Computed values

With transition-state theory on optB88-vdW//r2SCAN+rVV10, we obtain for the reaction O-H* + Y(MeCp)3 → O-Y(MeCp)2* + MeCpH (Y(MeCp)3 = tris(methylcyclopentadienyl)yttrium) at a full inhibitor layer of aniline (bound by aniline + OH* → C6H6N* + H2O; 4.2 per nm²) on a-HfO2 slab with 6.7 surface OH per nm² (1.19 nm² cell, gas at 10 Pa) (remark: not checked against measurements; a surface atom is drawn up, over an unknown barrier; from a constrained structure, not a true saddle; one patch of a glass that a learned potential made; the final products' energy is unknown; with estimated vibrations) a log10 of the net rate per site in s⁻¹, ignoring competing reactions (150 °C) of -27.6, a log10 of the net rate per site in s⁻¹, ignoring competing reactions (250 °C) of -23.0 and a log10 of the net rate per site in s⁻¹, ignoring competing reactions (350 °C) of -19.8.
Calculations on the reaction Mo(CO)6 → Mo(CO)5* + CO* at a full inhibitor layer of aniline (bound by aniline → C6H6N* + ½ H2; 4.5 per nm²), less one molecule per cell, on clean (100) surface of TiN (1.78 nm² cell, gas at 10 Pa) with transition-state theory on rev-vdW-DF2//r2SCAN+rVV10 (remark: not checked against measurements; its electronic state is in doubt; the product can fall back, so it assumes a further step that takes 1 s; with estimated vibrations) yield a log10 of the net rate per site in s⁻¹, ignoring competing reactions (150 °C) of -22.9, a log10 of the net rate per site in s⁻¹, ignoring competing reactions (250 °C) of -21.5 and a log10 of the net rate per site in s⁻¹, ignoring competing reactions (350 °C) of -20.6.
With transition-state theory on rev-vdW-DF2//r2SCAN+rVV10, we obtain for the reaction O-H* + NiCp2 → O-Ni(C5H5)* + CpH (NiCp2 = bis(cyclopentadienyl)nickel) at a full inhibitor layer of (dimethylamino)trimethylsilane (bound by SiMe3(NMe2) + H* → SiC3H9* + C2H7N; 2.8 per nm²), less one molecule per cell, on a-SiO2 slab with 4.1 surface OH per nm² (1.45 nm² cell, gas at 10 Pa) (remark: not checked against measurements; one patch of a glass that a learned potential made; the slab has a lower form; with estimated vibrations) a log10 of the net rate per site in s⁻¹, ignoring competing reactions (150 °C) of -9.3, a log10 of the net rate per site in s⁻¹, ignoring competing reactions (250 °C) of -7.6 and a log10 of the net rate per site in s⁻¹, ignoring competing reactions (350 °C) of -6.4.
Calculations on the reaction Ru(PhEt)(Et-chd) → C16H21Ru* + H* (by C-H scission; Ru(PhEt)(Et-chd) = (1-ethyl-1,4-cyclohexadiene)(ethylbenzene)ruthenium) on Cu(111) (clean surface) (1.48 nm² cell, gas at 10 Pa) with transition-state theory on r2SCAN+rVV10 (remark: this method missed its lab check on sticking probabilities; a lower path may exist; assumes that the H is carried off; with estimated vibrations) yield a log10 of the net rate per site in s⁻¹, ignoring competing reactions (150 °C) of -1.0, a log10 of the net rate per site in s⁻¹, ignoring competing reactions (250 °C) of 0.0, a log10 of the net rate per site in s⁻¹, ignoring competing reactions (350 °C) of -0.2 and a log10 of the net rate per site in s⁻¹, ignoring competing reactions (450 °C) of -0.3.
With transition-state theory on rev-vdW-DF2//r2SCAN+rVV10, we obtain for the reaction Ru(tmm)(CO)3 → Ru(tmm)(CO)3* (between the inhibitors; Ru(tmm)(CO)3 = tricarbonyl(trimethylenemethane)ruthenium) at a full inhibitor layer of acetone (bound by acetone → C3H5O* + ½ H2; 4.4 per nm²), less one molecule per cell, on Ru(0001) (clean surface) (1.57 nm² cell, gas at 10 Pa) (remark: not checked against measurements; a lower path may exist; from a constrained structure, not a true saddle; the inhibitors move aside, over an unknown barrier; the top may be a constrained point on the way into the layer; with estimated vibrations) a log10 of the net rate per site in s⁻¹, ignoring competing reactions (150 °C) of -3.6, a log10 of the net rate per site in s⁻¹, ignoring competing reactions (250 °C) of -3.1 and a log10 of the net rate per site in s⁻¹, ignoring competing reactions (350 °C) of -2.7.